formula  case  theory  remark  result
bare Ru(0001) surface  reaction MoO2Cl2 → MoOCl2* + O* at a full inhibitor layer of 3-hexyne (bound by hexyne → C6H9* + ½ H2; 3.2 per nm²), lateral cell area: 1.57 nm²  rev-vdW-DF2//r²SCAN+rVV10  not checked against measurements; the inhibitors move aside, over an unknown barrier  ΔE$_r$ for forming the adsorbed products from the non-interacting reactants -0.50 eV
surface reaction NbBr$_2$_ads + H_ads → NbBr_ads + HBr_ads on Si-terminated NbSi$_2$(10-12)  -  RPBE//rev-vdW-DF2  this method puts whole depositions too far uphill; the surface itself rearranges  reaction energy with each species adsorbed separately 0.95 eV
reaction Mo((CH3)3CN)2(N(CH3)2)2* → Mo(CH3C(CH2)(CH3)N)((CH3)3CN)(N(CH3)2)2* + H* on Mo(321)  -  optB88-vdW//rev-vdW-DF2  this method puts whole depositions too far uphill  reaction energy with each species adsorbed separately -1.07 eV
hydroxylated monoclinic ZrO2(-111), with 4.5 bridging OH per nm²  etch step HBr(g) → Br (on 1 Zr) + H (on 1 O) (HBr splitting its H-Br bond, starting over Zr and O), 1.33 nm² cell  HSE06-D3(BJ)//r²SCAN+rVV10  not checked against measurements  relative energy of the product (separated reactants = 0) -1.86 eV
dissociation of HN(CH$_3$)$_2$* into N(CH$_3$)$_2$* and H* on the Si-terminated (112) surface of tetragonal MoSi$_2$ precovered with 14.5 Si/nm²  simulation cell of 1.24 nm² in the surface plane  rev-vdW-DF2  not checked against measurements; the surface itself rearranges; the layer rearranges into a higher form than its reference, and a lower one may exist; the layer is metastable  reaction energy with each species adsorbed separately -0.52 eV
amorphous Al2O3 with 7.2 OH per nm²  reaction [C6H6N]* + GaMe3 → Me* + [C6H6N]GaMe2 (GaMe3 = trimethylgallium) at a full inhibitor layer of aniline (bound by aniline + OH* → C6H6N* + H2O; 4.5 per nm²), less one molecule per cell,, 1.11 nm² cell  r²SCAN+rVV10  not checked against measurements; one patch of a glass that a learned potential made; the slab has a lower form  ΔE$_r$ for forming the adsorbed products from the non-interacting reactants 0.33 eV; energy of the separated products relative to the separated reactants 0.70 eV
elementary step Ir(CO)$_3$* + * → Ir(CO)$_2$* + CO* on Ir(211)  -  r²SCAN+rVV10//rev-vdW-DF2  this method puts whole depositions too far uphill  reaction energy with each species adsorbed separately -0.73 eV
amorphous HfO$_2$ surface with an OH density of 6.7 nm⁻²  reaction O-[C4H12NSi]* + HfI4 → O-HfI3* + [C4H12NSi]I at a full inhibitor layer of bis(dimethylamino)dimethylsilane (bound by SiMe2(NMe2)2 + H* → SiC4H12N* + C2H7N; 1.7 per nm²), lateral cell area: 1.19 nm²  optB88-vdW//r²SCAN+rVV10  not checked against measurements; one patch of a glass that a learned potential made  ΔE$_r$ for forming the adsorbed products from the non-interacting reactants -0.40 eV; energy of the separated products relative to the separated reactants 0.01 eV
Co(CO)(NO)* → Co(CO)* + NO* on Co/Si-terminated CoSi$_2$(110)  -  RPBE//rev-vdW-DF2  this method puts whole depositions too far uphill  reaction energy with each species adsorbed separately -1.31 eV
the reaction HF* → F* + H* on Al/Co-terminated CoAl(110)  -  rev-vdW-DF2  not checked against measurements  reaction energy with each species adsorbed separately -1.35 eV
the reaction SiI* + H* → HI* + Si* on Cu(111)  -  RPBE//rev-vdW-DF2  not checked against measurements  reaction energy with each species adsorbed separately 1.54 eV
the reaction SiFCH3* → SiCH3* + F* on Co/Si-terminated CoSi(100)  -  RPBE//rev-vdW-DF2  not checked against measurements  reaction energy with each species adsorbed separately 0.33 eV
reaction RuF5* + Si* → RuF4* + SiF* on Ru/Si-terminated CsCl-type RuSi(110)  -  r²SCAN+rVV10//rev-vdW-DF2  this method puts whole depositions too far uphill  reaction energy with each species adsorbed separately -1.36 eV
amorphous Si$_3$N$_4$ with 4.3 NH$_2$ and 4.3 NH per 100 Å² of surface  reaction N-H* + HfCl4 → N-HfCl3* + HCl at a full inhibitor layer of 2,2,6,6-tetramethyl-3,5-heptanedione (enol) (bound by Hthd + NH2* → C11H19O2* + NH3; 1.7 per nm²), lateral cell area: 1.16 nm²  rev-vdW-DF2//r²SCAN+rVV10  not checked against measurements; its edge-sharing tetrahedra may be unusually reactive; one patch of a glass that a learned potential made; the slab has a lower form  energy of the separated products relative to the separated reactants 1.35 eV
bare Co(0001) surface  reaction Ru(tmm)(CO)3 → C7H5O3Ru* + H* (by C-H scission; Ru(tmm)(CO)3 = tricarbonyl(trimethylenemethane)ruthenium) at a full inhibitor layer of butanethiol (bound by BuSH → C4H9S* + ½ H2; 6.1 per nm²), less one molecule per cell,, lateral cell area: 1.47 nm²  r²SCAN+rVV10  not checked against measurements  ΔE$_r$ for forming the adsorbed products from the non-interacting reactants 0.81 eV
surface reaction C$_2$H$_2$(ads) + O(ads) → CHC(ads) + OH(ads) on Rh(211)  -  rev-vdW-DF2  not checked against measurements  reaction energy with each species adsorbed separately -0.54 eV